DFT results

When NiPtSn$_{2}$ (P$\bar{3}$m1, no. 164) is calculated with r2SCAN meta-GGA, the σ$_{abs}$/V for a small spherical nanoparticle in water at λ = 400–700 nm is 16 μm²/μm³ and the σ$_{abs}$/V for a small spherical nanoparticle in water at λ = 700–1350 nm is 6.0 μm²/μm³.
When Pd$_{4}$Pt$_{4}$Ag (I4/mmm, no. 139) is calculated with r2SCAN meta-GGA, the σ$_{abs}$/V for a small spherical nanoparticle in water at λ = 400–700 nm is 14 μm²/μm³ and the σ$_{abs}$/V for a small spherical nanoparticle in water at λ = 700–1350 nm is 2.3 μm²/μm³.
When ZrMnPt$_{2}$ (I4/mmm, no. 139) is calculated with r2SCAN meta-GGA, the σ$_{abs}$/V for a small spherical nanoparticle in water at λ = 400–700 nm is 14 μm²/μm³ and the σ$_{abs}$/V for a small spherical nanoparticle in water at λ = 700–1350 nm is 3.3 μm²/μm³.
When Ni$_{4}$AlGe$_{3}$ (Cm, no. 8) is calculated with r2SCAN meta-GGA, the σ$_{abs}$/V for a small spherical nanoparticle in water at λ = 400–700 nm is 18 μm²/μm³ and the σ$_{abs}$/V for a small spherical nanoparticle in water at λ = 700–1350 nm is 6.1 μm²/μm³.
We ran r2SCAN meta-GGA on Mg$_{3}$Rh$_{4}$Sn$_{4}$ (Immm, no. 71) and found that its σ$_{abs}$/V for a small spherical nanoparticle in water at λ = 400–700 nm is 17 μm²/μm³ and its σ$_{abs}$/V for a small spherical nanoparticle in water at λ = 700–1350 nm is 5.7 μm²/μm³.
When RuIrPdPt (P4mm, no. 99) is calculated with r2SCAN meta-GGA, the σ$_{abs}$/V for a small spherical nanoparticle in water at λ = 400–700 nm is 7.6 μm²/μm³ and the σ$_{abs}$/V for a small spherical nanoparticle in water at λ = 700–1350 nm is 1.5 μm²/μm³.
When Y$_{2}$FeCo$_{3}$Si$_{4}$ (P$\bar{4}$m2, no. 115) is calculated with r2SCAN meta-GGA, the σ$_{abs}$/V for a small spherical nanoparticle in water at λ = 400–700 nm is 18 μm²/μm³ and the σ$_{abs}$/V for a small spherical nanoparticle in water at λ = 700–1350 nm is 7.4 μm²/μm³.
When Fr$_{3}$Sn$_{2}$Br$_{9}$ (P$\bar{3}$m1, no. 164) is calculated with r2SCAN+rVV10, the σ$_{abs}$/V for a small spherical nanoparticle in water at λ = 400–700 nm is 3.6 μm²/μm³ and the σ$_{abs}$/V for a small spherical nanoparticle in water at λ = 700–1350 nm is 9.8 μm²/μm³.